According to r2SCAN, Sc3GaAl3 (Imm2) has an electron occupation of the 3p subshell per aluminum atom of 2.4 and an occupied Al 3p band centre relative to EF of -2.82 eV.

At the r2SCAN+U+rVV10 level, RbCoRuCl6 (C2) shows a dNN(Ru–Cl) of 2.34 Å, a dNN(Co–Cl) of 2.42 Å and a dNN(Rb–Cl) of 3.22 Å.

At the r2SCAN+U level, Sr3LaBiCu2HgO10 (P1) shows a ΔHf of -2.08 eV atom⁻¹.

According to r2SCAN+rVV10, BaCaCdSb2 (No. 36) has an elastic stiffness C11 of 88.2 GPa, an elastic stiffness C12 of 35.5 GPa, an elastic stiffness C13 of 19.0 GPa, an elastic stiffness C22 of 70.0 GPa, an elastic stiffness C23 of 16.1 GPa and an elastic stiffness C33 of 62.9 GPa.